Calculated properties

formula; symmetry; system; method; remark; result
o-hafnium dioxide; Pca2_1; Hf-site Mg (Mg_Hf), net spin 1 μB at charge -1 and 0 μB at charge -2; r2SCAN + one-dimensional multiphonon theory with HSE06 coupling; "one charge is never the lowest (negative U); from an extrapolated curve; near or past the s-wave limit, so it only shows fast capture; such values missed their lab check badly, and real capture can be far faster"; direct multiphonon capture cross-section at 300 K (hole capture at charge -2) 1e-13 cm²
alpha-cristobalite SiO2 (101) surface carrying 4.9 × 10¹⁴ single silanols/cm²; -; band of the Hf-O stretch of OH bonded to Hf and Zn (one mode per cell) at the reacting site after the step Hf-O-H* + ZnEt2 → Hf-O-ZnEt* + C2H6 (earlier: HfCl4 binds at O-H and loses Cl as HCl, then H2O replaces the grafted group's Cl with OH, releasing HCl (three times)), 1.6 nm² cell; GGA-PBEsol; "not checked against measurements; another conformer than in r2SCAN+rVV10; the product may have lower forms; rough, from few k-points"; infrared intensity (per cell, summed over both in-plane directions) 240 km/mol